Simulation summary

Cs2NaScI6 (space group Fm-3m) by the Bethe-Salpeter equation (on r2SCAN's bands) -> BSE binding energy of the lowest singlet exciton 1.084 eV, exciton singlet–triplet splitting 89.1 meV, oscillator strength of the first bright exciton along its strongest polarization direction 1.5 per nm³, total oscillator strength density of the lowest-lying bright exciton 1.47 per nm³, energy of the first non-dark singlet exciton relative to the lowest singlet 395 meV, first bright exciton energy above S_1 395 meV
Ag2GeSeS2 (space group Cc), (010) surface plane by DFT-r2SCAN -> surface formation energy 0.26 J/m2